Simulation summary

We ran DFT-HSE06 on the vacancy–H complex (V_{N}–H_{i}) in gallium(III) nitride (charge +1, spin 1/2, about Cs symmetry, nucleus: Ga with 3 N at 1.91 to 1.95 Å, with the most spin, mean of 2 alike) (remark: this charge is never the stable one; the isotropic part lacks core polarization) and found that its isotropic hyperfine parameter a(⁶⁹Ga) is 764 MHz and its ⁶⁹Ga anisotropic hyperfine parameter b (A∥ = a + 2b) is 53.2 MHz.
We ran r2SCAN on HSE06 geometries on an As-on-Ga antisite defect in gallium(III) arsenide (charge +1, spin 1/2, about Td symmetry, nucleus: Ga with 4 As at 2.45 to 2.46 Å, 4.63 Å from the atom with the most spin, mean of 12 alike) (remark: the isotropic part lacks core polarization; in a test radical the isotropic part was over 25% off the all-electron value) and found that its isotropic hyperfine parameter a(⁶⁹Ga) is -0.99 MHz and its ⁶⁹Ga anisotropic hyperfine parameter b (A∥ = a + 2b) is -0.13 MHz.
We ran DD-PBE0 on HSE06 geometries on interstitial N in β-Ga2O3 (C2/m) (charge +1, spin 1, about Cs symmetry, nucleus: Ga with 5 O at 1.91 to 2.09 Å and 1 N at 2.04 Å, 2.04 Å from the atom with the most spin, mean of 2 alike) (remark: the isotropic part lacks core polarization) and found that its isotropic hyperfine parameter a(⁶⁹Ga) is 69.2 MHz and its ⁶⁹Ga anisotropic hyperfine parameter b (A∥ = a + 2b) is 9.98 MHz.
We ran DFT-HSE06 on the Al–N complex (Al_{Ga}–N_{O}) in IGZO (#10) (Ga and Zn ordered in rows, charge +2, spin 1/2, on the O site with 2 Ga and 2 Zn at a mean 1.99 Å, about Cs symmetry, nucleus: Ga with 5 O at 1.87 to 2.17 Å, 4.23 Å from the atom with the most spin, mean of 2 alike) (remark: the isotropic part lacks core polarization) and found that its isotropic hyperfine parameter a(⁶⁹Ga) is -2.31 MHz and its ⁶⁹Ga anisotropic hyperfine parameter b (A∥ = a + 2b) is 0.20 MHz.
We ran DFT-HSE06 on Si-site Ga in α-quartz silicon dioxide (#154) (charge +1, spin 1, about C1 symmetry, nucleus: Ga with 4 O at 1.74 to 1.93 Å, part of the defect, 1.89 Å from the atom with the most spin) (remark: HSE06, which gave the structure, may spread the hole too far; the isotropic part lacks core polarization) and found that its isotropic hyperfine parameter a(⁶⁹Ga) is -76.1 MHz and its ⁶⁹Ga anisotropic hyperfine parameter b (A∥ = a + 2b) is 1.29 MHz.
When a P vacancy in gallium(III) phosphide (charge 0, spin 1/2, about Cs symmetry, nucleus: Ga with 3 P at 2.38 to 2.48 Å, 3.64 Å from the atom with the most spin) is calculated with DD-PBE0 on HSE06 geometries (remark: this charge is never the stable one; the isotropic part lacks core polarization), the isotropic hyperfine parameter a(⁶⁹Ga) is 793 MHz and the ⁶⁹Ga anisotropic hyperfine parameter b (A∥ = a + 2b) is 22.8 MHz.